| formula | space group | method | result |
|---|---|---|---|
| Ir3 Pt1 V2 | Cmmm | DFT-r2SCAN | electronic density of states N(E_F) with SO coupling 0.64 per eV per atom; cohesion energy calculated with SO coupling 6.12 eV per atom |
| Mg1 Pt4 Sb3 Sr2 | P-4m2 | DFT-r2SCAN | electronic density of states N(E_F) with SO coupling 0.41 per eV per atom |
| Ge1 Sn1 Sr1 Zn2 | I4mm | DFT-r2SCAN | electronic density of states N(E_F) with SO coupling 0.21 per eV per atom |
| Ni3Ir2Cu | Fddd | DFT-r2SCAN | electronic density of states N(E_F) with SO coupling 0.98 per eV per atom; cohesion energy calculated with SO coupling 5.03 eV per atom |
| Ti4NiBi2 | I4/mcm | DFT-r2SCAN | electronic density of states N(E_F) with SO coupling 0.42 per eV per atom |
| Pd3InSb2 | Cmcm | DFT-r2SCAN | electronic density of states N(E_F) with SO coupling 0.39 per eV per atom |
| Ir2CuB2 | I4/mmm | DFT-r2SCAN | electronic density of states N(E_F) with SO coupling 0.30 per eV per atom; cohesion energy calculated with SO coupling 6.00 eV per atom |
| Ir4 Mg1 Y1 | F-43m | DFT-r2SCAN | electronic density of states N(E_F) with SO coupling 0.99 per eV per atom; cohesion energy calculated with SO coupling 5.82 eV per atom |
| Ca1 Fe1 O6 Sn1 Sr1 | F-43m | r2SCAN+U | electronic density of states N(E_F) with SO coupling 0.14 per eV per atom |
| Au1 Mg1 Pd3 | C2/c | DFT-r2SCAN | electronic density of states N(E_F) with SO coupling 0.36 per eV per atom |
| Mg1 Sc1 Sn4 | I4/mcm | DFT-r2SCAN | electronic density of states N(E_F) with SO coupling 0.53 per eV per atom |
| Ga3 Ir2 V3 | P-62m | DFT-r2SCAN | electronic density of states N(E_F) with SO coupling 0.61 per eV per atom |
| Co1 Th6 Tl2 | P-62m | DFT-r2SCAN | electronic density of states N(E_F) with SO coupling 1.05 per eV per atom |
| Ce2 Ir1 Rh1 | P21/m | DFT-r2SCAN | electronic density of states N(E_F) with SO coupling 1.27 per eV per atom |
| La4 S1 Se1 Te2 | P2/m | r2SCAN+rVV10 | electronic density of states N(E_F) with SO coupling 0.35 per eV per atom |
| Ir1 Rh1 V1 Zn1 | F-43m | DFT-r2SCAN | electronic density of states N(E_F) with SO coupling 0.87 per eV per atom; cohesion energy calculated with SO coupling 4.89 eV per atom |
| Au3 Hf4 Mo1 | P4/mmm | DFT-r2SCAN | electronic density of states N(E_F) with SO coupling 0.81 per eV per atom |
| Ag1 B1 Pt3 | C2/m | DFT-r2SCAN | electronic density of states N(E_F) with SO coupling 0.35 per eV per atom |
| Ir3 Ti4 V1 | I4/mmm | DFT-r2SCAN | electronic density of states N(E_F) with SO coupling 0.41 per eV per atom; cohesion energy calculated with SO coupling 6.13 eV per atom |
| Mg5 Sn1 Zn2 | I4/mcm | DFT-r2SCAN | electronic density of states N(E_F) with SO coupling 0.37 per eV per atom |
| Al4 Cr1 Hf1 | Pmma | DFT-r2SCAN | electronic density of states N(E_F) with SO coupling 0.39 per eV per atom; cohesion energy calculated with SO coupling 4.09 eV per atom |
| Al3 Ir2 Pt1 Zr3 | P-62m | DFT-r2SCAN | electronic density of states N(E_F) with SO coupling 0.44 per eV per atom; cohesion energy calculated with SO coupling 6.11 eV per atom |
| Bi2 P2 Pd7 Sr1 | C2/m | DFT-r2SCAN | electronic density of states N(E_F) with SO coupling 0.42 per eV per atom |
| Pd9 Sb1 Ti2 | P4/mmm | DFT-r2SCAN | electronic density of states N(E_F) with SO coupling 0.40 per eV per atom |